DFT results

Bi$_2$Se$_3$/MgPSe$_3$ van der Waals heterostructure | r2SCAN+rVV10 with HSE06 band edges (remark: this method failed a lab check: barrier for holes) | valence-band edge of MgPSe$_3$ above that of Bi$_2$Se$_3$ -0.307 eV
InOCl on SnS2 | r2SCAN+rVV10 with HSE06 band edges (remark: this method failed a lab check: barrier for holes) | valence-band edge of SnS$_2$ above that of InOCl 1.32 eV
W$_{0.75}$Mo$_{0.25}$Te$_2$/WSSe van der Waals heterostructure | r2SCAN+rVV10 with HSE06 band edges (remark: this method failed a lab check: barrier for holes) | valence-band edge of WSSe above that of W0.75Mo0.25Te2 -0.385 eV
WS$_2$/SnSe$_2$ van der Waals heterostructure | r2SCAN+rVV10 with HSE06 band edges (remark: this method failed a lab check: barrier for holes) | valence-band edge of SnSe$_2$ above that of WS$_2$ -0.640 eV
MgCl$_2$/WSi$_2$N$_4$ van der Waals heterostructure | r2SCAN+rVV10 with HSE06 band edges (remark: this method failed a lab check: barrier for holes) | valence-band edge of WSi$_2$N$_4$ above that of MgCl$_2$ 3.56 eV
SiH on GeS | r2SCAN+rVV10 with HSE06 band edges (remark: this method failed a lab check: barrier for holes) | valence-band edge of GeS above that of SiH 0.0696 eV
Mo0.75W0.25Se2 on MoS2 | r2SCAN+rVV10 with HSE06 band edges (remark: this method failed a lab check: barrier for holes) | valence-band edge of MoS$_2$ above that of Mo$_{0.75}$W$_{0.25}$Se$_2$ -0.687 eV
HfSe$_2$/PtTeSe van der Waals heterostructure | r2SCAN+rVV10 with HSE06 band edges (remark: this method failed a lab check: barrier for holes) | valence-band edge of PtTeSe above that of HfSe$_2$ 0.222 eV
CdBr$_2$/arsenene van der Waals heterostructure | r2SCAN+rVV10 with HSE06 band edges (remark: this method failed a lab check: barrier for holes) | valence-band edge of arsenene above that of CdBr$_2$ 2.23 eV
CF on WS2 | r2SCAN+rVV10 with HSE06 band edges (remark: this method failed a lab check: barrier for holes) | valence-band edge of WS$_2$ above that of CF 3.12 eV
WSi$_2$N$_4$/PtSeTe van der Waals heterostructure | r2SCAN+rVV10 with HSE06 band edges (remark: this method failed a lab check: barrier for holes) | valence-band edge of PtSeTe above that of WSi$_2$N$_4$ 0.952 eV
WSe$_2$/Bi$_2$Te$_3$ van der Waals heterostructure | r2SCAN+rVV10 with HSE06 band edges (remark: this method failed a lab check: barrier for holes) | valence-band edge of Bi$_2$Te$_3$ above that of WSe$_2$ -0.361 eV
PtS$_2$/PtSSe van der Waals heterostructure | r2SCAN+rVV10 with HSE06 band edges (remark: this method failed a lab check: barrier for holes) | valence-band edge of PtSSe above that of PtS$_2$ 0.799 eV
HfSeS/W$_{0.25}$Mo$_{0.75}$Te$_2$ van der Waals heterostructure | r2SCAN+rVV10 with HSE06 band edges (remark: this method failed a lab check: barrier for holes) | valence-band edge of W0.25Mo0.75Te2 above that of HfSeS 1.06 eV
BiOCl/BiOBr van der Waals heterostructure | r2SCAN+rVV10 with HSE06 band edges (remark: this method failed a lab check: barrier for holes) | valence-band edge of BiOBr above that of BiOCl 0.370 eV
In2Se3-oct on arsenene | r2SCAN+rVV10 with HSE06 band edges (remark: this method failed a lab check: barrier for holes) | valence-band edge of arsenene above that of In$_2$Se$_3$-oct 1.00 eV
BN on ZrS3 | r2SCAN+rVV10 with HSE06 band edges (remark: this method failed a lab check: barrier for holes) | valence-band edge of ZrS$_3$ above that of BN 0.0561 eV
ZrSeS/WSTe van der Waals heterostructure | r2SCAN+rVV10 with HSE06 band edges (remark: unreliable, as it has next to no gap; this method failed a lab check: barrier for holes) | valence-band edge of WSTe above that of ZrSeS 1.11 eV
SnSe on WSi2N4 | r2SCAN+rVV10 with HSE06 band edges (remark: this method failed a lab check: barrier for holes) | valence-band edge of WSi$_2$N$_4$ above that of SnSe -1.09 eV
TiNBr/InSe van der Waals heterostructure | r2SCAN+rVV10 with HSE06 band edges (remark: this method failed a lab check: barrier for holes) | valence-band edge of InSe above that of TiNBr 0.471 eV
GeI$_2$/PbI$_2$ van der Waals heterostructure | r2SCAN+rVV10 with HSE06 band edges (remark: this method failed a lab check: barrier for holes) | valence-band edge of PbI$_2$ above that of GeI$_2$ -0.535 eV
CaI$_2$/ZrS$_3$ van der Waals heterostructure | r2SCAN+rVV10 with HSE06 band edges (remark: this method failed a lab check: barrier for holes) | valence-band edge of ZrS$_3$ above that of CaI$_2$ 0.460 eV
PtTe2 on Mo0.25W0.75Se2 | r2SCAN+rVV10 with HSE06 band edges (remark: this method failed a lab check: barrier for holes) | valence-band edge of Mo$_{0.25}$W$_{0.75}$Se$_2$ above that of PtTe$_2$ -0.800 eV
MoSeTe/PtSTe van der Waals heterostructure | r2SCAN+rVV10 with HSE06 band edges (remark: this method failed a lab check: barrier for holes) | valence-band edge of PtSTe above that of MoSeTe 0.0907 eV